* Ti-site co-substituted α-PbO2-type TiO2 (1 B + 1 Ta, 8-f.u. cell), lowest-energy configuration found, zero stress, space group P1: HSE06 on r2SCAN+rVV10 geometries (remark: not checked against measurements; the α-PbO2-type cell's phonons weren't tested) calculated band gap 4.32 eV
* gas-phase reaction GeMe3(NHEt) → GeMe3 + NHEt: CCSD(T)//PBE0-D3(BJ) (remark: not checked against measurements) ΔH_diss(298 K) of the bond 348.8 kJ mol⁻¹
* near-interface dangling-bond defect on a Si atom bonded to three O atoms, in SiO2 on (001) silicon (model 3), 3.6 Å into the amorphous SiO2 from interface 2, total charge 0, reaction: Si• + NH3 → Si-NH2 + H: LC-ωPBE + transition-state theory with a kT/h prefactor (remark: one path at one site in one model; the bonds that change differ from those named; the products have a lower arrangement; not checked against measurements) common logarithm of the zero-point-corrected back-reaction rate in s⁻¹ at 125 °C 5.5, common logarithm of the zero-point-corrected back-reaction rate in s⁻¹ at 400 °C 8.7
* single Y atom on freestanding monolayer h-BN with one N vacancy: RPBE on r2SCAN+rVV10 geometries (remark: the same calculation in r2SCAN+rVV10 missed its lab check; a lower path may be missing) penetration transition-state energy vs. free atom 1.32 eV, ETS for penetration vs. adatom on the pristine sheet 1.26 eV
* bare Mo(110) vs. amorphous Si3N4 (4.3 nm⁻² NH2, 4.3 nm⁻² NH), initial uptake of MoO2Cl2 after the inhibitor CF3COOH (100 Pa; a layer with a one-molecule gap in each cell wherever it stays), precursor supplied at 10 Pa: transition-state theory on rev-vdW-DF2//r2SCAN+rVV10 (no better than guessing on published processes) (remark: this method missed its lab check on sticking probabilities; first steps on ideal surfaces, not a film's selectivity; one patch of a glass that a learned potential made; the limits are for a further step that takes 1 s or no time; the slab has a lower form; this approach missed its lab check on selectivity; uptake on Mo(110) is rough; uptake on Si3N4 may be too high) lower bound on log10(r_uptake on Mo(110) / r_uptake on Si3N4) at 250 °C 1.6, lower bound on log10(r_uptake on Mo(110) / r_uptake on Si3N4) at 400 °C -1.7, upper bound of log_10(r_Mo(110)/r_Si3N4), r = uptake rate, at 250 °C 7.9, upper bound of log_10(r_Mo(110)/r_Si3N4), r = uptake rate, at 400 °C 7.2
* 2H-molybdenum diselenide (P63/mmc, #194), hydrogen dopant on a selenium site: r2SCAN+rVV10 hydrogen Bader net charge at a total defect charge of +1 -0.44 e, hydrogen Bader net charge at a total defect charge of 0 -0.43 e, hydrogen Bader net charge at a total defect charge of -1 -0.42 e
* wurtzite GaN with Sc on 25% of the cation sites, (0001) film at 0% biaxial strain, one quasi-random Ga36Sc12N48 cell, single domain: GGA-PBEsol (remark: not checked against measurements) elastic tensor component C11 286 GPa, elastic tensor component C12 135 GPa, elastic tensor component C13 116 GPa, elastic tensor component C33 256 GPa, elastic tensor component C44 76 GPa
* the bcc Mo(110) / 12.5 B atoms per nm² / bcc Mo(110) junction, listed from the bottom up, close-packed rows parallel: r²SCAN (remark: an idealized interface) average QTAIM (Bader) charge of the interlayer B atoms -0.85 e, d_min(B-Mo) 2.21 Å
* β-Si3N4(0001) surface terminated with 6.0 NH2 and 6.0 NH per nm², band of the rock of CH3 bonded to Si (2 modes per cell) at the reacting site after the step N-H* + SiMe2(NMe2)2 → N-SiMe(NMe2)2* + CH4, 1.5 nm² supercell: r2SCAN+rVV10 (remark: such values missed their lab check in r2SCAN+rVV10; the product may have lower forms) intensity-weighted average harmonic wavenumber 811 cm^-1, harmonic vibrational frequency upon H-to-D isotopic substitution 755 cm^-1
* amorphous In-Ga-O with In:Ga = 1:1, O atom (bonded to 3 Ga at 1.87 to 2.18 Å), quenched structure 2, no defects: r²SCAN (remark: such values missed their lab check; a learned potential made the glass) NQCC C_Q for ¹⁷O 6.61 MHz, electric field gradient asymmetry parameter 0.42
* tetragonal (P42/nmc) Hf0.5Zr0.5O2:Gd with Gd at a cation-site fraction of 6.25% and compensating V_O at an O-site fraction of 1.56%, in-plane lattice fixed to the polar phase's (001) plane at +3% biaxial strain, most stable orientation of this phase, one Hf15Zr15Gd2O63 special quasirandom structure: DFT-LDA (remark: not checked against measurements; the tetragonal cell is distorted, and is tetragonal only on average) mean optical dielectric constant 5.21
* 3C-SiC (F-43m), In on C's site, charge +2, 3 unpaired electrons, no free-carrier scattering: r2SCAN + T-matrix and Boltzmann transport (remark: this method missed its lab check on dopants that give free carriers; the defect's scattering is probably a little low; leaves out scattering by the defect's spin or reorientation; may not be converged in the phonon mesh) phonon thermal conductivity at 300 K and a defect density of 1 × 10¹⁷ cm⁻³ 502 W/(m·K), phonon thermal conductivity at 300 K and a defect density of 1 × 10¹⁸ cm⁻³ 483 W/(m·K), lattice heat conductivity for 1 × 10¹⁹ defects per cubic centimeter at 300 K 390 W/(m·K), phononic thermal conductivity at 300 K with 1 × 10²⁰ defects per cubic centimeter 181 W/(m·K)
* (31-40)-plane 180° domain wall of wz-AlN, IDB* wall with one kink per 3.5 unit cells, moving by kink propagation, +2% biaxial strain in the basal plane: r2SCAN+rVV10 (remark: not checked against measurements) EDW 257.7 mJ/m², domain-wall migration barrier per unit area 119.2 mJ/m², Ec for barrierless motion of the whole domain wall (0 K) 23 MV/cm, ΔP between the adjacent domains 251.0 μC/cm2
* an isolated pair of neutral B and Pd atoms, lowest electronic state found, relative to the separate atoms: scalar-relativistic MP2 (remark: not checked against measurements) E_int at R = 1 Å 27.89 eV, E_int at R = 1.1 Å 14.34 eV, E_int at R = 1.2 Å 6.308 eV, E_int at R = 1.3 Å 1.458 eV, E_int at R = 1.4 Å -1.478 eV, E_int at R = 1.5 Å -3.204 eV
* cubic boron arsenide (F-43m, #216), aluminum at an interstitial site, q = +1: HSE (remark: rough, as its electronic state depends on the k-points; the force constants are rough) Al self-force constant along the softest principal axis 14.8 eV/Å², intermediate principal on-site spring constant k_mid of aluminum 14.8 eV/Å², maximum principal value of the onsite force-constant tensor Φii of the aluminum atom 16.3 eV/Å²
* gas-phase reaction RuO4 → RuO3 + O: a collision-limit estimate on CCSD(T)//PBE0-D3(BJ) (remark: not checked against measurements) log10 of an upper bound on the high-pressure rate constant in s⁻¹ at 200 °C -22.5, log10 of an upper bound on the high-pressure rate constant in s⁻¹ at 300 °C -15.4, log10 of an upper bound on the high-pressure rate constant in s⁻¹ at 400 °C -10.4
* amorphous InGaZnO4, Ga atom (bonded to 6 O; 3.79 Å from the defect) at interstitial H (charge +1; as a hydroxyl; nearest metals Zn at 2.3 Å, In at 2.5 Å, Zn at 2.6 Å, Ga at 2.6 Å and Zn at 2.8 Å): LAK on r2SCAN geometries (remark: such values missed their lab check; a learned potential made the glass) ⁷¹Ga quadrupole coupling C_Q (eQV_zz/h) 11.1 MHz
* amorphous SiO2 with 4.1 OH per nm², reaction O-H* + AlMe2(OiPr) → O-AlMe2* + iPrOH (AlMe2(OiPr) = isopropoxodimethylaluminium) at a full inhibitor layer of acetic acid (bound by AcOH + OH* → C2H3O2* + H2O; 3.4 per nm²), 1.45 nm² cell, gas at 10 Pa: transition-state theory on optB88-vdW//r2SCAN+rVV10 (remark: not checked against measurements; one patch of a glass that a learned potential made; the slab has a lower form; with estimated vibrations) log10 of the net rate per site in s⁻¹ at 150 °C, ignoring competing reactions 2.0, log10 of the net rate per site in s⁻¹ at 250 °C, ignoring competing reactions 1.8, log10 of the net rate per site in s⁻¹ at 350 °C, ignoring competing reactions 1.0
* 5-atom Cu cluster on TiN(111), with a full layer of O in the places of the next N, and H on one O in three, most stable structure located, not reacted with the substrate: GGA-PBEsol (remark: the same calculation in r2SCAN+rVV10 missed its lab check; an idealized termination) excess energy per atom relative to the bulk metal 1.57 eV, Eb = (E_slab + n E_atom − E_cluster/slab)/n 2.50 eV, fragmentation energy, N → 3 + 2 atoms, both fragments adsorbed 1.82 eV
* copper dialuminide(310) slab (I4/mcm, #140), outer planes as cut: Al/Al/Cu2/Al at depths of 0.0/0.1/0.4/0.6 Å, axes: 6.0 × 6.0 × 4.9 Å: optB88-vdW//rev-vdW-DF2 (remark: not checked against measurements) γ_surf 1.27 J/m²
* wet-etch step in which aqueous H2PO4⁻ breaks the Si-O bond of the SiO2 cluster model SiF3-OSi(OH)3, 1 M etchant, 3 more waters treated explicitly, associative channel: ωB97M-V/SMD//B3LYP-D4 (remark: this method missed its lab check) Gibbs energy of activation at 25 °C taken as the largest increase from the reactants or any preceding minimum 35.1 kJ mol⁻¹, log10 k (Eyring, per bond, k in s⁻¹, 25 °C, 1 M etchant) 6.6
* reaction AlH3(N(CH3)3)* → AlH3* + N(CH3)3* on Al/Sc-terminated Al3Sc(111) precovered with 16.4 Al per nm², 1.16 nm² surface supercell: harmonic transition-state theory on rev-vdW-DF2 (remark: this method missed its lab check on clean surfaces' barriers; the surface itself rearranges; the layer rearranges into a lower form than its reference; only an estimate, as no saddle converged; may be too fast, as any rise to the separated fragments isn't counted) log10 of the forward rate coefficient in s⁻¹ at 200 °C 7.4, log10 of the forward rate coefficient in s⁻¹ at 300 °C 8.5, log10 of the forward rate coefficient in s⁻¹ at 400 °C 9.3, base-10 logarithm of the reactive sticking coefficient at 300 °C 0.0
* aqueous conversion of [Mg(C4H4O6)(H2O)5] (octahedral, singlet, ligand bound by 1 carboxyl O, protonated at alcohol O ×2) to [Mg(C4H4O6)(H2O)3] (octahedral, singlet, ligand bound by 1 alcohol OH and 2 carboxyl O, protonated at alcohol O and coordinated alcohol O), balanced by liquid water; ligand, in any protonation state: L-tartrate: LC-ωPBE-D3(BJ)/SMD//B3LYP-D4 with no outer waters (remark: not checked against measurements) standard Gibbs energy change (ΔG°, 25 °C) -16.9 kJ mol⁻¹
* O vacancy in amorphous In–Ga–Zn–O with a cation ratio In:Ga:Zn of 3:2:1, realization no. 7 of the 174-atom cell, electron chemical potential at the CBM, atomic reference ½O2: HSE (remark: a learned potential made the glass; not checked against measurements) site-minimum formation energy, charge +2 2.23 eV, site-minimum formation energy, charge 0 2.46 eV